Crystal, Space group, Case, Theory, Remark, Result
Ca2RuCrO6, P4/mmm, -, PBE+U, -, lattice constant a 3.877 Å; lattice constant c 7.823 Å
orthorhombic ordered Mo₀.₅W₀.₅, Cmmm, -, PBE, without LO-TO splitting, highest zone-center phonon 241 cm-1
rhombohedral ordered In₀.₅Ga₁.₅O₃, R3, biaxially strained by +1% in the (0001) plane, PET-OMAD-S (machine-learned potential), -, volume 10.5 Å³/atom
orthorhombic ordered In₀.₅Al₀.₅As₀.₂₅Sb₀.₇₅, Pmm2, biaxially strained by +0.8% in the (100) plane, PET-OMAD-S (machine-learned potential), -, lowest optical phonon at the zone centre (negative if imaginary) 41.02 cm⁻¹
monoclinic Ag₃Cu₃Sn₂, Pm, uniaxial [100] strain of +1%, PET-OMAD-S (machine-learned potential), -, volume 16.1 Å³/atom
trigonal ordered PbS₀.₂₅Se₀.₂₅Te₀.₅, P3m1, -, MACE-MPA-0 (machine-learned potential), without LO-TO splitting, highest zone-center phonon 221 cm-1
trigonal VSn₃S₇Se, P3m1, "+2% biaxial strain parallel to (0001), zero out-of-plane strain", r2SCAN, -, magnetic moment 0.08 μB/atom
tetragonal ordered Al₀.₇₅In₀.₂₅, I4/mmm, "+2% biaxial strain parallel to (001), zero out-of-plane strain", LDA, without LO-TO splitting, highest zone-center phonon 232 cm-1